Computed values

The (100) surface of Ho3Ir [Pnma] was studied in r2SCAN meta-GGA, where its E_surf equals 1.2 J m-2.